{"formula": "[Zn(NH₂OH)(H₂O)₅]²⁺ in aqueous solution", "case": "octahedral, singlet, ligand bound by 1 amine N, protonated at O on N; ligand, in any protonation state: hydroxylamine", "xc": "B3LYP-D4/C-PCM with 12 explicit outer waters", "average Zn–N(amino) bond distance [Å]": 2.147, "mean Zn–O(water) bond distance [Å]": 2.161, "total number of HBs donated to the outer solvating waters": 11, "number of HOH···solute hydrogen bonds from the outer waters": 6}
{"formula": "aqueous species Zn(NH₂OH)(OH)(H₂O)₄⁺", "case": "octahedral, singlet, ligand bound by 1 amine N, protonated at O on N; ligand, in any protonation state: hydroxylamine", "xc": "B3LYP-D4/C-PCM with 12 explicit outer waters", "average Zn–N(amino) bond distance [Å]": 2.172, "mean bond length ⟨Zn–OH⟩ [Å]": 2.072, "mean Zn–O(water) bond distance [Å]": 2.179, "total number of HBs donated to the outer solvating waters": 9, "number of HOH···solute hydrogen bonds from the outer waters": 5}